First-principles data

Formula, Case, Theory, Remark, Result
"Hf0.5Zr0.5O2:Sm (Pca2₁, 12.5% cation-site substitution, 3.12% of O sites vacant for charge balance)", "no applied stress, one SQS realization with cell contents Hf14Zr14Sm4O62", r2SCAN+rVV10, the polar phase is strongly distorted, average AIM (Bader) charge of Sm 2.21 e; average AIM (Bader) charge of Hf 2.72 e; average AIM (Bader) charge of Zr 2.69 e; average AIM (Bader) charge of O -1.36 e
tetragonal (P42/nmc) HfO2 with Sm on 6.25% of the cation sites and compensating vacancies on 1.56% of the O sites, "stress-free, one quasi-random Hf30Sm2O63 cell", r2SCAN+rVV10, "the tetragonal cell is distorted, and is tetragonal only on average", average AIM (Bader) charge of Sm 2.22 e; average AIM (Bader) charge of Hf 2.74 e; average AIM (Bader) charge of O -1.37 e
"HfO2 in the tetragonal P42/nmc structure with Sm replacing 18.8% of the cations, charge-balanced by vacancies on 4.69% of the O sites", "no applied stress, one SQS realization with cell contents Hf26Sm6O61", r2SCAN+rVV10, "the tetragonal cell is distorted, and is tetragonal only on average; nearer to cubic than to tetragonal", average AIM (Bader) charge of Sm 2.21 e; average AIM (Bader) charge of Hf 2.73 e; average AIM (Bader) charge of O -1.38 e